DFT results

DD-PBE0 on HSE06 geometries run on monoclinic ZrO2 (P21/c), Cl on O's site next to Sc on Zr's site, charge -1, spin 1/2, on the O site with 3 Zr at a mean 2.09 Å, about C1 symmetry, nucleus: Zr with 6 O at 2.11 to 2.28 Å and 1 Cl at 2.44 Å, with the most spin (remark: hardly checked against measurements for such a metal; the orbital term is left out, and may be large; the isotropic part lacks core polarization) finished: ⁹¹Zr anisotropic hyperfine coupling constant b (A∥ = a + 2b) = -10.6 MHz